First-principles data

Formula, Case, Functional, Remark, XPS chemical shift ΔEb of the O 1s level relative to its mean in the defect-free film [eV]
"a-InGaZnO₄ (low density, 5.24 g/cc)", "O atom (neighbours Ga at 1.82 Å (which has 4 O), Ga at 1.85 Å (4 O), Zn at 1.94 Å (4 O)), quenched structure 7, no defects", LAK ΔSCF on r2SCAN geometries, not checked against measurements; a learned potential made the glass, 0.51